Calculated properties

With WC, we obtain for Ni<sub>10</sub>Fe<sub>2</sub>AsP (I4/mmm) (remark: doubtful: it includes the strain energy of another functional's geometry) a ΔH<sub>mix</sub> relative to FeNi<sub>5</sub>P (P4/mmm) and FeNi<sub>5</sub>As (P4/mmm) of 8.622 meV atom⁻¹.